Calculated properties

Q: What does HSE06-D3//r2SCAN+rVV10 give for TaCl5 on a β-Si3N4(0001) substrate with OH and NH areal densities of 6.0 and 6.0 nm⁻², respectively (coverage 0.67 per nm², intact) (remark: not checked against measurements; the surface is metastable, as it has a lower form; a bond of the surface opens)?
A: The adsorption energy (negative if bound) is -1.60 eV.

Q: What does DFT-r2SCAN give for diffusion of Ti-site Ta via Ti vacancies in C54 titanium disilicide (Fddd) (path: the lowest for long-range travel) (remark: a rival form or path lies close; not checked against measurements)?
A: The lowest principal value of the saddle's elastic dipole less the ground state's orientation average (positive if it expands the crystal) is 0.4 eV, the middle principal value of the saddle's elastic dipole less the ground state's orientation average (positive if it expands the crystal) is 10.6 eV and the highest principal value of the saddle's elastic dipole less the ground state's orientation average (positive if it expands the crystal) is 16.8 eV.

Q: What does HSE06 (partly with r2SCAN force constants) + T-matrix and Boltzmann transport give for Sb_Ga in rhombohedral IGZO (R3m) (ordered model, neutral, 1e20 defects/cm³, averaged over directions) (remark: the same calculation in r2SCAN missed its lab check; the real, disordered material conducts heat much less well; probably a little high, from the phonon mesh)?
A: The reduction of the lattice thermal conductivity at 300 K is 35 % and the added thermal resistivity at 300 K is 21 m K/kW.

Task: estimate the DFT-HSE06 result for interstitial H2 in amorphous In-Zn-O (In:Zn = 1:1) (remark: a learned potential made the glass; not checked against measurements).
Answer: standard deviation over sites beside voids of the lowest single-hop barrier (charge 0, from H2 to one H on metal and a hydroxyl) 0.17 eV and standard deviation over sites beside voids of the lowest single-hop barrier (charge 0, H2 moves to another place) 0.32 eV

Task: estimate the DD-PBE0 result for F at an interstitial site in amorphous In-Ga-Zn oxide (In:Ga:Zn = 10:1:1 at. ratio) (at a site where it rests at charge -1 as a fluoride ion, with F bonded to In at 2.03 Å, In at 2.08 Å, Fermi level at the conduction band minimum, against ½F2) (remark: a learned potential made the glass; not checked against measurements; one site in one model).
Answer: formation energy (charge -1) -3.05 eV

Task: estimate the transition-state theory on PBEsol with r2SCAN+rVV10's prefactor result for a single Al adatom on Ir(111) (remark: the same calculation in r2SCAN+rVV10 missed its lab check on barriers).
Answer: rate per path of hopping in the easiest direction (25 °C) 3.3e+08 s⁻¹, rate per path of hopping in the easiest direction (100 °C) 2.2e+09 s⁻¹, rate per path of hopping in the easiest direction (250 °C) 2e+10 s⁻¹ and rate per path of hopping in the easiest direction (400 °C) 6.8e+10 s⁻¹

Q: What does LC-ωPBE-D3(BJ)/SMD//B3LYP-D4 give for the aqueous cleavage of the Si-O bond of Si(OH)3-OH by HF with HCl (3 further explicit waters, etchant at 1 mol/L, its parts already together, associative path) (remark: this method missed its lab check)?
A: The Gibbs energy barrier at 25 °C (largest rise from the reactants or any minimum reached first) is 61.0 kJ/mol and the log10 of the Eyring rate per bond in s⁻¹ (25 °C, 1 mol/L of preassociated etchant) is 2.1.

Q: What does RPBE on rescaled PBEsol geometries give for the solute Ag on the (111) surface of Ni (Fm-3m) (unreconstructed, with the B step (close-packed, with a triangular microfacet), on the vicinal (332) surface with terraces 11.3 Å wide, one Ag per 7.3 Å of step, relative to Ag in place of a top-layer Ni atom in the terrace's middle) (remark: not checked against measurements)?
A: The site energy (in place of a step-edge Ni atom) is -0.39 eV, the site energy (in place of a top-layer Ni atom at the step's foot) is 0.68 eV, the site energy (attached to the step as an adatom, with the extra Ni atom at the bulk's energy) is -0.37 eV and the site energy (as an adatom on the terrace, with the extra Ni atom at the bulk's energy) is -0.01 eV.

Q: What does rev-vdW-DF2 give for MoO2Cl2_ads → MoOCl2_ads + O_ads on silicon-terminated Mo3Si(110) (remark: this method missed its lab check; it probably has a faster way to split)?
A: The activation barrier from the adsorbed reactant is 0.72 eV and the energy of the transition state relative to the gas-phase reactant is -2.25 eV.

Q: What does r2SCAN-D4//ωB97X-D3(BJ) give for the gas-phase ion-pair formation e⁻ + AlCpCl → AlCp⁺ + Cl⁻ + e⁻ (remark: not checked against measurements)?
A: The thermochemical threshold energy at 0 K is 6.84 eV.

Q: What does r2SCAN+rVV10 give for a C atom (in a molecule with no bond to the surface; bonded to 2 H, N and C; one of 2 alike) of intact adsorbed SiMe3(NEt2) on amorphous SiO2 with 4.1 OH per nm² (coverage 0.69 per nm²) (remark: one small patch, and a learned potential made the glass; the surface is metastable, as it has a lower form; at best metastable, as a reacted form is lower)?
A: The bond length C-H is 1.09 Å, the bond length C-N is 1.48 Å, the bond length C-C is 1.52 Å and the height above the adsorbate-free surface's top heavy atom is 2.3 Å.

Task: estimate the PBEsol ΔSCF on r2SCAN+rVV10 geometries result for a C atom (bonded to 3 H and C) of intact adsorbed acetic acid on adsorbate-free cubic-phase TaN(100) with structural distortion (coverage 0.65 per nm²) (remark: not checked against measurements; the thin slab distorts; the surface is metastable, as it has a lower form; the slab is probably too thin, so it may be 0.4 eV off; at best metastable, as a reacted form is lower).
Answer: core-level C 1s binding-energy shift (relative to C bonded to 3 H and C in gaseous AcOH, after adding the adsorbate-free surface's work function) -2.30 eV

Task: estimate the DFT-r2SCAN result for the O atom (of those within 4 Å) whose 1s level changes most at interstitial H (charge -1) in amorphous 2:2:1 indium-gallium-zinc oxide (remark: such values missed their lab check; a learned potential made the glass; some sites aren't minima in HSE06; some sites include a lasting rearrangement of the glass; most sites probably have a lower form).
Answer: size of the quadrupole coupling C_Q of ¹⁷O (mean over 32 sites) 4.05 MHz, size of the quadrupole coupling C_Q of ¹⁷O (lowest of 32 sites) 1.38 MHz, size of the quadrupole coupling C_Q of ¹⁷O (highest of 32 sites) 6.19 MHz, scatter (1σ) of the size of the quadrupole coupling C_Q of ¹⁷O (over 32 sites) 1.41 MHz, size of the quadrupole coupling C_Q of ¹⁷O (mean over the 3 sites where it's bonded to 2 In and 1 Ga) 4.94 MHz and size of the quadrupole coupling C_Q of ¹⁷O (mean over the 3 sites where it's bonded to 3 In) 4.98 MHz

Q: What does harmonic transition-state theory on rev-vdW-DF2 give for the reaction W(OH)F4* → WOF4* + H* on W(110) (remark: this method missed its lab check on barriers)?
A: The log10 of the forward rate constant in s⁻¹ (200 °C) is 7.2, the log10 of the forward rate constant in s⁻¹ (300 °C) is 8.1, the log10 of the forward rate constant in s⁻¹ (400 °C) is 8.8 and the log10 of the backward rate constant in s⁻¹ (300 °C, per site at unit coverages) is 0.7.

Task: estimate the B2GP-PLYP-D3(BJ)//ωB97X-D3(BJ) result for gaseous InMe(OMe) (name: methoxo(methyl)indium) (remark: not checked against measurements).
Answer: vertical ionization energy 7.47 eV, adiabatic ionization energy 6.54 eV, vertical electron affinity 1.33 eV, adiabatic electron affinity 1.70 eV and anion vertical detachment energy 2.00 eV

Q: What does DFT-HSE06 give for Y_Si in zinc blende SiGe (an ordered alloy, net spin 0 μB at charge +1 and 1 μB at charge 0) (remark: one vibration describes it poorly; such barriers missed their lab check, and real ones can be far lower)?
A: The classical capture barrier from the configuration-coordinate curves (hole capture at charge 0) is 0.06 eV and the Marcus capture barrier (hole capture at charge 0) is 0.02 eV.